Computed values

transition-state theory on rev-vdW-DF2//r2SCAN+rVV10 run on (101) face of α-cristobalite (SiO2) bearing 4.9 single silanols (≡Si–OH) per square nanometre, reaction O-H* + O-AlMe2* → (O)2AlMe* + CH4 (later ligand exchange; following O-H* + AlMe3 → O-AlMe2* + CH4; the grafted Al is bonded to one O and one OH of the surface), computational cell spanning 1.63 nm^2 (remark: r2SCAN+rVV10 missed its lab check on barriers) finished: log10 of the barrier-crossing rate constant (k in s⁻¹) at 100 °C = 7.3, log10 of the barrier-crossing rate constant (k in s⁻¹) at 200 °C = 8.6, log10 of the barrier-crossing rate constant (k in s⁻¹) at 300 °C = 9.5, log10 of the barrier-crossing rate constant (k in s⁻¹) at 400 °C = 10.1